[HSE06 on r2SCAN+rVV10 geometries] 1L-SnS (SnS-type), in a form with no polar shift, on the polar form's lattice (remark: not checked against measurements): total energy minus that of the polar form = 116.41 meV per 4-atom cell
[r2SCAN] 4H-silicon carbide, point defect Zr_C, 4H, Zr_C(k), q = +2, Zr atom relaxed off-site: interatomic distance from Zr to its 3rd nearest Si among the neighbours of Zr and of its original site = 2.49 angstrom, radial force constant for the 3rd shortest Zr–Si contact (counting Si atoms neighbouring Zr or its unrelaxed site) = 12.3 eV/Å², d(Zr–Si) for the 4th closest Si atom among the neighbours of Zr and of its initial site = 2.65 angstrom, Zr–Si stretching force constant for the 4th nearest Si among the neighbors of Zr and of its initial site = 6.9 eV/Å²
[r2SCAN+rVV10] initially bare bixbyite In2O3(111), after adsorbing 3.4 HF per nm², reaction HF(g) → HF(surface, split or whole), 1.78 nm² cell (remark: not checked against measurements; a rebuilt layer, which a real surface needn't reach): average reaction energy from zero to this coverage = -1.73 eV, mean reaction energy between 1.7 nm⁻² and this coverage = -1.40 eV
[r2SCAN+rVV10] bare W(110), O atom (in C5O5W; bonded to C; one of 3 alike) of the adsorbed product of the step W(CO)6 → W(CO)5* + CO*, coverage 0.88 per nm² (remark: the product may have lower forms): bond length d(O-C) = 1.14 angstrom, perpendicular height above the outermost heavy atom of the adsorbate-free substrate = 3.9 angstrom